{"formula": "Ni2Zn2Ge", "sg": "P-3m1", "xc": "r2SCAN meta-GGA", "width of the hyperbolic energy window [eV]": 0.00, "C*": 10, "CIE L*": 75.9, "a* (redness/greenness)": 2, "yellowness (b*)": 9, "smallest principal plasma frequency ħω_p [eV]": 5.01}
{"formula": "La3Cu2Sn3", "sg": "Cmcm", "xc": "r2SCAN meta-GGA", "width of the hyperbolic energy window [eV]": 0.00, "C*": 1, "CIE L*": 76, "a* (redness/greenness)": 0.00, "yellowness (b*)": 1, "smallest principal plasma frequency ħω_p [eV]": 1.57}
{"formula": "Ta2Ge", "sg": "I4/mcm, #140", "xc": "r²SCAN+rVV10", "width of the hyperbolic energy window [eV]": 0.00, "C*": 1, "CIE L*": 77, "a* (redness/greenness)": -1, "yellowness (b*)": 1, "smallest principal plasma frequency ħω_p [eV]": 3.39}
{"formula": "ordered TiGe0.5Si1.5", "sg": "C2221, #20", "xc": "r2SCAN meta-GGA", "width of the hyperbolic energy window [eV]": 0.00, "C*": 2, "CIE L*": 76, "a* (redness/greenness)": 0.00, "yellowness (b*)": 2, "smallest principal plasma frequency ħω_p [eV]": 4.93}
{"formula": "Y6SbP4", "sg": "Cmcm, #63", "xc": "r2SCAN meta-GGA", "width of the hyperbolic energy window [eV]": 0.00, "C*": 7, "CIE L*": 64, "a* (redness/greenness)": -3, "yellowness (b*)": -6, "smallest principal plasma frequency ħω_p [eV]": 1.30}
{"formula": "Zr2CN", "sg": "R-3m", "xc": "r2SCAN meta-GGA", "width of the hyperbolic energy window [eV]": 0.00, "C*": 15, "CIE L*": 55, "a* (redness/greenness)": 15, "yellowness (b*)": -2, "smallest principal plasma frequency ħω_p [eV]": 6.14}
{"formula": "Au4InSb3", "sg": "Cmmm, #65", "xc": "r²SCAN+rVV10", "width of the hyperbolic energy window [eV]": 0.00, "C*": 1, "CIE L*": 92, "a* (redness/greenness)": 0.00, "yellowness (b*)": -1, "smallest principal plasma frequency ħω_p [eV]": 7.70}
{"formula": "Ac3SnSe2", "sg": "C2/c, #15", "xc": "r²SCAN+rVV10", "width of the hyperbolic energy window [eV]": 0.00, "C*": 1, "CIE L*": 60, "a* (redness/greenness)": 0.00, "yellowness (b*)": -1, "smallest principal plasma frequency ħω_p [eV]": 3.15}
{"formula": "RhCuGa2", "sg": "Cmme", "xc": "r2SCAN meta-GGA", "width of the hyperbolic energy window [eV]": 0.00, "C*": 1, "CIE L*": 78, "a* (redness/greenness)": 1, "yellowness (b*)": 0.0, "smallest principal plasma frequency ħω_p [eV]": 2.11}
{"formula": "Nb6Mo3Ru", "sg": "P21/m, #11", "xc": "r²SCAN+rVV10", "width of the hyperbolic energy window [eV]": 0.00, "C*": 2, "CIE L*": 81.6, "a* (redness/greenness)": 1, "yellowness (b*)": 2, "smallest principal plasma frequency ħω_p [eV]": 5.28}
{"formula": "VFe2B4", "sg": "Immm, #71", "xc": "r2SCAN meta-GGA", "width of the hyperbolic energy window [eV]": 0.00, "C*": 3, "CIE L*": 77, "a* (redness/greenness)": 0.00, "yellowness (b*)": 3, "smallest principal plasma frequency ħω_p [eV]": 2.07}
{"formula": "PuSb", "sg": "P4/mmm, #123", "xc": "r2SCAN meta-GGA", "width of the hyperbolic energy window [eV]": 0.16, "C*": 1, "CIE L*": 74, "a* (redness/greenness)": 1, "yellowness (b*)": 0.0, "smallest principal plasma frequency ħω_p [eV]": 1.21}